With DFT-r2SCAN, we obtain for tetragonal RhAgZn2 intermetallic (space group #123) an occupation n_4d per Rh atom of 8.8, a normalized first moment of the occupied Rh 4d projected density of states about EF of -2.35 eV, an occupation n_4d per Ag atom of 9.9, a normalized first moment of the occupied Ag 4d projected density of states about EF of -5.42 eV, an occupation n_3d per Zn atom of 10 and a normalized first moment of the occupied Zn 3d projected density of states about EF of -7.44 eV.

Calculations on tetragonal lutetium tungsten oxide LuWO4 (space group #88) with r2SCAN+U yield an occupation n_2p per O atom of 4.9 and an O 2p-band center vs. VBM (occupied states) of -5.09 eV.

With DFT-r2SCAN, we obtain for Ca2Ir2Sn (space group C2/c) an occupation n_5d per Ir atom of 8.4, a normalized first moment of the occupied Ir 5d projected density of states about EF of -2.40 eV, an occupation n_5s per Sn atom of 1.6, a normalized first moment of the occupied Sn 5s projected density of states about EF of -7.86 eV, an occupation n_5p per Sn atom of 3.1 and a normalized first moment of the occupied Sn 5p projected density of states about EF of -3.12 eV.

With DFT-r2SCAN, we obtain for hexagonal Zr6CoIn2 intermetallic (space group #189) an occupation n_5p per In atom of 2.5 and a normalized first moment of the occupied In 5p projected density of states about EF of -2.06 eV.

With r2SCAN+U, we obtain for TlBa2Cu2CmO7 (space group Pmm2) an occupation n_6s per Tl atom of 0.9, a Tl 6s-band center vs. VBM (occupied states) of -5.74 eV, an occupation n_6p per Tl atom of 0.8, a Tl 6p-band center vs. VBM (occupied states) of -2.92 eV, an occupation n_5p per Ba atom of 5.9 and a Ba 5p-band center vs. VBM (occupied states) of -11.31 eV.

With DFT-r2SCAN, we obtain for tetragonal NH4AgCl3 (space group #115) an occupation n_4d per Ag atom of 9.5, a normalized first moment of the occupied Ag 4d projected density of states about EF of -3.57 eV, an occupation n_2p per N atom of 4.2, a normalized first moment of the occupied N 2p projected density of states about EF of -8.52 eV, an occupation n_1s per H atom of 0.4 and a normalized first moment of the occupied H 1s projected density of states about EF of -8.52 eV.

With DFT-r2SCAN, we obtain for tetragonal cerium thorium sulfide CeThS4 (space group #123) an occupation n_3p per S atom of 4.5 and a S 3p-band center vs. VBM (occupied states) of -1.90 eV.

With r2SCAN+rVV10, we obtain for orthorhombic Cs6TeBr4 (space group #63) an occupation n_4p per Br atom of 5.8 and a Br 4p-band center vs. VBM (occupied states) of -2.87 eV.

With r2SCAN+rVV10, we obtain for cubic Ba2AgBi intermetallic (space group #225) an occupation n_6p per Bi atom of 4.8 and a Bi 6p-band center vs. VBM (occupied states) of -1.69 eV.

Calculations on Hf2RhIrBi2 (space group Pm) with DFT-r2SCAN yield an occupation n_6s per Bi atom of 1.6, a Bi 6s-band center vs. VBM (occupied states) of -11.74 eV, an occupation n_6p per Bi atom of 3.5 and a Bi 6p-band center vs. VBM (occupied states) of -3.60 eV.

Calculations on trigonal strontium manganese gallium oxide Sr3Mn2GaO9 (space group #164) with r2SCAN+U yield an occupation n_3d per Mn atom of 4.8, a normalized first moment of the occupied Mn 3d projected density of states about EF of -3.87 eV, an occupation n_4s per Ga atom of 0.4, a normalized first moment of the occupied Ga 4s projected density of states about EF of -6.66 eV, an occupation n_4p per Ga atom of 0.7 and a normalized first moment of the occupied Ga 4p projected density of states about EF of -4.22 eV.

Calculations on rhombohedral La2Co7 intermetallic (space group #166) with DFT-r2SCAN yield an occupation n_5d per La atom of 2.6, a normalized first moment of the occupied La 5d projected density of states about EF of -2.66 eV, an occupation n_4f per La atom of 0.2, a normalized first moment of the occupied La 4f projected density of states about EF of -1.75 eV, an occupation n_3d per Co atom of 7.8 and a normalized first moment of the occupied Co 3d projected density of states about EF of -2.47 eV.

With DFT-r2SCAN, we obtain for cubic magnesium ruthenium iridium silicide MgRuIrSi (space group #216) an occupation n_4d per Ru atom of 7.8, a normalized first moment of the occupied Ru 4d projected density of states about EF of -2.13 eV, an occupation n_5d per Ir atom of 8.3, a normalized first moment of the occupied Ir 5d projected density of states about EF of -2.98 eV, an occupation n_3p per Si atom of 2.9 and a normalized first moment of the occupied Si 3p projected density of states about EF of -4.61 eV.

With DFT-r2SCAN, we obtain for hexagonal zirconium cobalt antimonide Zr5CoSb3 (space group #193) an occupation n_5p per Sb atom of 3.6 and a normalized first moment of the occupied Sb 5p projected density of states about EF of -3.75 eV.

With DFT-r2SCAN, we obtain for tetragonal lanthanum copper arsenide LaCu2As2 (space group #129) an occupation n_5d per La atom of 2.1, an occupation n_4f per La atom of 0.2, a normalized first moment of the occupied La 4f projected density of states about EF of -2.12 eV, an occupation n_3d per Cu atom of 9.7, a normalized first moment of the occupied Cu 3d projected density of states about EF of -3.77 eV and an occupation n_4s per As atom of 1.6.

With DFT-r2SCAN, we obtain for monoclinic Sc4NSe2S (space group #10) an occupation n_3d per Sc atom of 1.7, a normalized first moment of the occupied Sc 3d projected density of states about EF of -3.17 eV, an occupation n_2p per N atom of 4.3, a normalized first moment of the occupied N 2p projected density of states about EF of -4.38 eV, an occupation n_4p per Se atom of 4.8 and a normalized first moment of the occupied Se 4p projected density of states about EF of -4.53 eV.

With DFT-r2SCAN, we obtain for hexagonal titanium nitride (space group #194) an occupation n_3d per Ti atom of 2.5, a normalized first moment of the occupied Ti 3d projected density of states about EF of -3.77 eV, an occupation n_2p per N atom of 4.2 and a normalized first moment of the occupied N 2p projected density of states about EF of -5.42 eV.

With DFT-r2SCAN, we obtain for hexagonal LuCuSn intermetallic (space group #194) an occupation n_5s per Sn atom of 1.3, a normalized first moment of the occupied Sn 5s projected density of states about EF of -8.16 eV, an occupation n_5p per Sn atom of 3.3 and a normalized first moment of the occupied Sn 5p projected density of states about EF of -2.87 eV.

With r2SCAN+U, we obtain for Ba4ZrV3O12 (space group C2) an occupation n_5p per Ba atom of 5.9, a Ba 5p-band center vs. VBM (occupied states) of -12.07 eV, an occupation n_4d per Zr atom of 1.8, a Zr 4d-band center vs. VBM (occupied states) of -4.61 eV, an occupation n_3d per V atom of 2.9 and a V 3d-band center vs. VBM (occupied states) of -3.76 eV.

Calculations on rhombohedral rubidium potassium mercury antimonide Rb2K2HgSb2 (space group #166) with r2SCAN+rVV10 yield an occupation n_5s per Sb atom of 1.8, a Sb 5s-band center vs. VBM (occupied states) of -7.99 eV, an occupation n_5p per Sb atom of 4.6 and a Sb 5p-band center vs. VBM (occupied states) of -0.74 eV.

With DFT-r2SCAN, we obtain for monoclinic Pd3Pt7Cu2 intermetallic (space group #10) an occupation n_4d per Pd atom of 9.3, a normalized first moment of the occupied Pd 4d projected density of states about EF of -2.66 eV, an occupation n_5d per Pt atom of 9.0, a normalized first moment of the occupied Pt 5d projected density of states about EF of -3.24 eV, an occupation n_3d per Cu atom of 9.7 and a normalized first moment of the occupied Cu 3d projected density of states about EF of -2.14 eV.

Calculations on triclinic Zn6Ga2Al intermetallic (space group #2) with DFT-r2SCAN yield an occupation n_3d per Zn atom of 10, a normalized first moment of the occupied Zn 3d projected density of states about EF of -7.88 eV, an occupation n_4s per Ga atom of 1.3, a normalized first moment of the occupied Ga 4s projected density of states about EF of -6.24 eV, an occupation n_4p per Ga atom of 2.6 and a normalized first moment of the occupied Ga 4p projected density of states about EF of -4.41 eV.

With DFT-r2SCAN, we obtain for tetragonal Cr5GeB2 (space group #140) an occupation n_3d per Cr atom of 5.1, a normalized first moment of the occupied Cr 3d projected density of states about EF of -2.62 eV, an occupation n_4s per Ge atom of 1.3, a normalized first moment of the occupied Ge 4s projected density of states about EF of -10.18 eV, an occupation n_4p per Ge atom of 3.1 and a normalized first moment of the occupied Ge 4p projected density of states about EF of -4.20 eV.

With DFT-r2SCAN, we obtain for tetragonal manganese nickel germanide MnNi15Ge4 (space group #123) an occupation n_4p per Ge atom of 3.1 and a normalized first moment of the occupied Ge 4p projected density of states about EF of -4.97 eV.

With DFT-r2SCAN, we obtain for orthorhombic MgRh2Bi2 intermetallic (space group #59) an occupation n_4d per Rh atom of 8.6, a normalized first moment of the occupied Rh 4d projected density of states about EF of -2.43 eV, an occupation n_6s per Bi atom of 1.8, a normalized first moment of the occupied Bi 6s projected density of states about EF of -11.52 eV, an occupation n_6p per Bi atom of 3.3 and a normalized first moment of the occupied Bi 6p projected density of states about EF of -3.87 eV.

Calculations on tetragonal calcium gold germanide CaAu2Ge2 (space group #139) with DFT-r2SCAN yield an occupation n_5d per Au atom of 9.7, a normalized first moment of the occupied Au 5d projected density of states about EF of -4.90 eV, an occupation n_4s per Ge atom of 1.7, a normalized first moment of the occupied Ge 4s projected density of states about EF of -8.14 eV, an occupation n_4p per Ge atom of 2.9 and a normalized first moment of the occupied Ge 4p projected density of states about EF of -3.58 eV.

With DFT-r2SCAN, we obtain for Y3PtGe2 (space group Pnma) an occupation n_4p per Ge atom of 3.2 and a normalized first moment of the occupied Ge 4p projected density of states about EF of -2.36 eV.

With DFT-r2SCAN, we obtain for Sc6Te2S (space group C2/m) an occupation n_3p per S atom of 4.7 and a normalized first moment of the occupied S 3p projected density of states about EF of -5.64 eV.

Calculations on triclinic C13H15FO2 (space group #2) with r2SCAN+rVV10 yield an occupation n_2p per C atom of 2.8, a C 2p-band center vs. VBM (occupied states) of -4.47 eV, an occupation n_1s per H atom of 0.7, a H 1s-band center vs. VBM (occupied states) of -4.88 eV, an occupation n_2p per O atom of 4.4 and an O 2p-band center vs. VBM (occupied states) of -3.13 eV.

With DFT-r2SCAN, we obtain for BaRhZn2In (space group P4/mmm) an occupation n_5s per In atom of 1.5, a normalized first moment of the occupied In 5s projected density of states about EF of -5.62 eV, an occupation n_5p per In atom of 2.7 and a normalized first moment of the occupied In 5p projected density of states about EF of -2.24 eV.

Calculations on Y2AsSe (space group P4/mmm) with DFT-r2SCAN yield an occupation n_4d per Y atom of 2.1, an occupation n_4s per As atom of 1.5, a normalized first moment of the occupied As 4s projected density of states about EF of -11.42 eV, an occupation n_4p per As atom of 4.0, a normalized first moment of the occupied As 4p projected density of states about EF of -3.29 eV and an occupation n_4p per Se atom of 4.6.

With DFT-r2SCAN, we obtain for hexagonal praseodymium gold germanide PrAuGe (space group #186) an occupation n_4p per Ge atom of 3.2 and a normalized first moment of the occupied Ge 4p projected density of states about EF of -2.74 eV.